Calculated properties

r2SCAN ΔSCF gives a substitutional tungsten impurity at the hafnium site (WHf) in m-hafnium oxide (charge +2, atom: Hf with 7 O at 2.03 to 2.21 Å, 3.9 Å from the defect) (remark: such values missed their lab check, which had only other elements; the frozen core may make Hf's shifts 10 to 20% too large) a Hf 4f core-level shift relative to the perfect crystal of 0.54 eV, an initial-state Hf 4f binding-energy shift with respect to the pristine crystal of 0.55 eV and a final-state contribution to the Hf 4f core-level shift relative to the perfect crystal of -0.01 eV.